Computed values

Calculations on the gas-phase dissociative electron attachment e⁻ + CoCl2(OH) → CoCl2 + OH⁻ with B2GP-PLYP-D3(BJ)//ωB97X-D3(BJ) (remark: not checked against measurements) yield a 0 K thermochemical threshold energy of 0.01 eV.
Calculations on the gas-phase dissociative electron attachment e⁻ + SnMe3(NMe2) → SnMe3 + NMe2⁻ with r2SCAN-D4//ωB97X-D3(BJ) (remark: not checked against measurements) yield a 0 K thermochemical threshold energy of 2.02 eV.
Calculations on the gas-phase ion-pair formation e⁻ + SiH(vinyl) → Si(vinyl)⁺ + H⁻ + e⁻ with ωB97M-V//ωB97X-D3(BJ) (remark: not checked against measurements) yield a 0 K thermochemical threshold energy of 9.06 eV.
Calculations on the process SeO(OH)(g) + e⁻ → Se(OH)(g) + O⁺(g) + 2e⁻ with PBE0-D3(BJ)//ωB97X-D3(BJ) (remark: not checked against measurements) yield a 0 K thermochemical threshold energy of 17.94 eV.
With PBE0-D3(BJ)//ωB97X-D3(BJ), we obtain for the gas-phase dissociative electron attachment e⁻ + WO2Me2 → WO2Me⁻ + CH3 (remark: not checked against measurements) a 0 K thermochemical threshold energy of 1.72 eV.
With r2SCAN-D4//ωB97X-D3(BJ), we obtain for the gas-phase dissociative electron attachment e⁻ + Hf(CH2Ph)Cl3 → Hf(CH2Ph)Cl2 + Cl⁻ (remark: not checked against measurements) a 0 K thermochemical threshold energy of 1.46 eV.
With ωB97M-V//ωB97X-D3(BJ), we obtain for the gas-phase ion-pair formation e⁻ + YH(vinyl)2 → YH(vinyl)⁺ + C2H3⁻ + e⁻ (remark: not checked against measurements) a 0 K thermochemical threshold energy of 8.56 eV.
Calculations on the gas-phase ion-pair formation e⁻ + NbF4(NCO) → NbF3(NCO)⁺ + F⁻ + e⁻ with B2GP-PLYP-D3(BJ)//ωB97X-D3(BJ) (remark: not checked against measurements) yield a 0 K thermochemical threshold energy of 9.50 eV.
With PBE0-D3(BJ)//ωB97X-D3(BJ), we obtain for the gas-phase electron-impact dissociative ionization e + SiBrI3 → SiI3⁺ + Br + 2e (remark: not checked against measurements) a 0 K thermochemical threshold energy of 10.80 eV.
Calculations on dissociative ionization of gaseous RhBr(CO)3 to RhBr(CO)2⁺ + CO + 2e⁻ by electron impact with B2GP-PLYP-D3(BJ)//ωB97X-D3(BJ) (remark: not checked against measurements) yield a 0 K thermochemical threshold energy of 10.88 eV.
With PBE0-D3(BJ)//ωB97X-D3(BJ), we obtain for the gas-phase dissociative ionization e⁻ + PH2Br → PHBr + H⁺ + 2 e⁻ (remark: not checked against measurements) a 0 K thermochemical threshold energy of 16.76 eV.
Calculations on the gas-phase dissociative ionization e⁻ + RhCp(CO)(PH3) → RhCp(PH3) + CO⁺ + 2 e⁻ with PBE0-D3(BJ)//ωB97X-D3(BJ) (remark: not checked against measurements; a ground state's spin is unsure) yield a 0 K thermochemical threshold energy of 16.47 eV.
With ωB97M-V//ωB97X-D3(BJ), we obtain for the gas-phase dissociative ionization e⁻ + Me2CO → CH3CO + CH3⁺ + 2 e⁻ (parent molecule: acetone) a 0 K thermochemical threshold energy of 13.33 eV.
With CCSD(T)//ωB97X-D3(BJ), we obtain for the gas-phase dissociative ionization e⁻ + Cp → C5H4 (SMILES [C]1C=CC=C1) + H⁺ + 2 e⁻ (parent molecule: cyclopentadienyl radical) (remark: not checked against measurements) a 0 K thermochemical threshold energy of 18.42 eV.
With r2SCAN-D4//ωB97X-D3(BJ), we obtain for the electron-induced dipolar dissociation of gaseous CF3SO3H into H⁻ and rearranged CF3SO3⁺ (parent molecule: trifluoromethanesulfonic acid) (remark: not checked against measurements) a 0 K thermochemical threshold energy of 12.27 eV.
With CCSD(T)//ωB97X-D3(BJ), we obtain for the gas-phase dissociative ionization e⁻ + InCl(OiPr) → InCl + OiPr⁺ (rearranged) + 2 e⁻ (remark: not checked against measurements) a 0 K thermochemical threshold energy of 6.84 eV.
Calculations on the gas-phase dissociative ionization e⁻ + ZnMe(CH2SiMe3) → Zn(CH2SiMe3)⁺ + CH3 + 2 e⁻ with B2GP-PLYP-D3(BJ)//ωB97X-D3(BJ) (remark: not checked against measurements) yield a 0 K thermochemical threshold energy of 9.94 eV.
With CCSD(T)//ωB97X-D3(BJ), we obtain for the gas-phase dissociative electron attachment e⁻ + MoCpH2 → MoH2⁻ + Cp (remark: not checked against measurements) a 0 K thermochemical threshold energy of 2.52 eV.
With CCSD(T)//ωB97X-D3(BJ), we obtain for the gas-phase dissociative electron attachment e⁻ + In(O)Me → InMe⁻ + O (remark: not checked against measurements) a 0 K thermochemical threshold energy of 3.30 eV.
With B2GP-PLYP-D3(BJ)//ωB97X-D3(BJ), we obtain for the gas-phase ion-pair formation e⁻ + Ni(CO)3(CNMe) → Ni(CO)3⁺ + CNMe⁻ (as loosely held pieces) + e⁻ (CNMe: methyl isocyanide) (remark: not checked against measurements; the double hybrid and the other functionals disagree) a 0 K thermochemical threshold energy of 11.61 eV.
With ωB97M-V//ωB97X-D3(BJ), we obtain for the dissociative attachment process e + GeOI2 → O⁻ + GeI2 in the gas phase (remark: not checked against measurements) a 0 K thermochemical threshold energy of 1.94 eV.
Calculations on Cl atom elimination from WOCl4 upon gas-phase electron capture to leave the WOCl3⁻ anion with PBE0-D3(BJ)//ωB97X-D3(BJ) (remark: not checked against measurements) yield a 0 K thermochemical threshold energy of 0.58 eV.
Calculations on the AsH3⁺ + AlCl3 + 2e⁻ fragmentation channel of gas-phase AlCl3(AsH3) under electron impact with B2GP-PLYP-D3(BJ)//ωB97X-D3(BJ) (remark: not checked against measurements) yield a 0 K thermochemical threshold energy of 10.35 eV.
With PBE0-D3(BJ)//ωB97X-D3(BJ), we obtain for the gas-phase ion-pair formation e⁻ + Si(OMe)2(OtBu) → Si(OMe)(OtBu)⁺ + OCH3⁻ + e⁻ (remark: not checked against measurements) a 0 K thermochemical threshold energy of 9.48 eV.